| formula | symmetry | method | remark | alloy formation enthalpy from the P63/mmc parent compounds PtTe and PtSe [meV per atom] |
|---|---|---|---|---|
| ordered PtTe₀.₅Se₀.₅ | #187 | DFT-HSE06 | doubtful: it includes the strain energy of another functional's geometry | -0.852 |
| Pt3Te2Se | R32 | DFT-PBEsol | doubtful: the cell and its end members may not have kept one structure | 5.079 |